Simulation summary

BaNdMn<sub>2</sub>O<sub>5</sub> (P4/mmm) by r2SCAN+U (remark: 4f moments left out) => log moment slope with log volume 0.25, hydrostatic bulk modulus 126 GPa
VNiPd (Pmmn) by r2SCAN meta-GGA => volume 13 Å³/atom
C<sub>12</sub>H<sub>14</sub>Cl<sub>2</sub>N<sub>2</sub>OS (P-1) by r2SCAN+rVV10 => shear modulus 5.1 GPa, Young's modulus 13.3 GPa, Poisson ratio 0.30, density 1.51 g/cm³, hydrostatic bulk modulus 10.7 GPa, universal anisotropy index 2.7
Ruddlesden–Popper NaSmTiO<sub>4</sub> (P4/nmm) by r2SCAN meta-GGA => shear modulus 57.9 GPa, Young's modulus 151 GPa, Poisson ratio 0.30, density 5.35 g/cm³, hydrostatic bulk modulus 126 GPa, universal anisotropy index 0.53
La2Co5Ga4 (Fmmm) by r2SCAN meta-GGA => electrons per atom (filled shells, La 5d) 2.2, band centre from the Fermi level (filled shells, La 5d) -2.44 eV, electrons per atom (filled shells, La 4f) 0.2, band centre from the Fermi level (filled shells, La 4f) -1.47 eV, electrons per atom (filled shells, Co 3d) 7.8, band centre from the Fermi level (filled shells, Co 3d) -2.00 eV
MnRu (Pm-3m) by r2SCAN meta-GGA => nearest neighbours (Mn–Ru) 2.59 Å
Hf2NbFe5B2 (P4/mbm) by r2SCAN meta-GGA => states at the Fermi level per eV per atom of its element (Hf 5d) 0.11, states at the Fermi level per eV per atom of its element (Nb 4d) 0.071, states at the Fermi level per eV per atom of its element (Fe 3d) 0.24, states at the Fermi level per eV per atom of its element (B 2p) 0.056
CaIrIn<sub>6</sub> (P4/mmm) by r2SCAN meta-GGA => field gradient Vzz (Ca) 1.99 ×10²¹ V/m², field gradient's asymmetry (Ca) 0.00, quadrupole coupling size (Ca) 1.96 MHz, highest NQR line (Ca) 0.420 MHz